crystal & space group & method & remark & least vertical distance from the electrons' band to the next, near its edge, in HSE06 [eV] \\
\hline
CdO$_{2}$Sr & #166 & HSE & or more & 3 \\